{"formula": "4H-SiC", "sg": "P63mc", "case": "Sc on Si's site next to vanadium (V, which isn't a vacancy) on Si's site, in its lowest form at each charge", "xc": "HSE06", "remark": "not checked against measurements", "change in formation energy at a hydrostatic volume change of -1.5% (charge +1, Fermi level at the valence band top) [meV]": 237, "change in formation energy at a hydrostatic volume change of +1.5% (charge +1, Fermi level at the valence band top) [meV]": -233, "change in formation energy at -2% biaxial strain in the (001) plane (charge +1, Fermi level at the valence band top) [meV]": 716, "change in formation energy at -1% strain under uniaxial stress along [100] in the most favourable orientation (charge +1, Fermi level at the valence band top) [meV]": 178, "change in formation energy at +1% strain under uniaxial stress along [100] in the most favourable orientation (charge +1, Fermi level at the valence band top) [meV]": -123}